When a lead-on-aluminum substitution in intermetallic PdAl2 (space group Fm-3m) (substituted fraction x = 1/32) is calculated with r²SCAN (remark: doubtful), the electronic DOS in a window of about ±0.4 eV centered on the Fermi energy is 0.316 states/eV per atom.
When the (110) surface of RuCoGaGe (space group F-43m) (6.2 Å film) is calculated with GGA-PBEsol, the specific surface energy is 1.44 J/m2.